First-principles data

| Formula | Space group | Case | Method | Minimum vertical separation between the two lowest conduction bands near the CBM (HSE06, up to 5 eV) [eV] |
|---|---|---|---|---|
| BaSiN2 | Cmce | - | hybrid DFT (HSE06) | 0.01 |
| SrB4O7 (strontium tetraborate) | Pmn21, No. 31 | - | hybrid DFT (HSE06) | 0.30 |
| normal spinel magnesium orthostannate | - | - | hybrid DFT (HSE06) | 2.22 |
| Bi2Te2O7 | C2/m, No. 12 | - | hybrid DFT (HSE06) | 0.11 |
| MgHfN2 | I41/amd | - | hybrid DFT (HSE06) | 2.26 |
| ReP4 (rhenium tetraphosphide) | P-1, No. 2 | carriers: electrons | hybrid DFT (HSE06) | 0.93 |
| Sr3Ga4O9 | P-1, No. 2 | - | hybrid DFT (HSE06) | 1.98 |
| Pb6GeO8 | F-43m, No. 216 | - | hybrid DFT (HSE06) | 0.80 |